DFT results

intermetallic Au8Al(101) in I4/mmm, 7.2 Å film by LDA → density of states within about 0.2 eV of the Fermi level 0.347 states/eV per atom
intermetallic RhPt4(10-11) in R-3m, 4.8 Å film by PBEsol → density of states within about 0.2 eV of the Fermi level 1.578 states/eV per atom
NiSi in Pmmn by PBEsol → density of states within about 0.2 eV of the Fermi level 0.274 states/eV per atom, mean Fermi velocity 5.909 10⁵ m/s
intermetallic Ba6CaMg, (100)-oriented film, about 10 Å thick ({110} on the underlying tetragonal axes) by r2SCAN → density of states within about 0.2 eV of the Fermi level 1.639 states/eV per atom